Calculated properties

orthorhombic intermetallic TiWRu₂ [Pmma] was studied in r2SCAN (remark: doubtful: it includes the strain energy of another functional's geometry), where its energy of formation equals -0.3 eV/atom.